First-principles data

With DFT (r2SCAN), we obtain for orthorhombic Nb3MoO8 [Cmmm] (-1% biaxial strain in the (100) plane) a longest Nb bond length in the first coordination shell of 2.107 Å and a lattice strain perpendicular to the (100) planes of 0.547 %.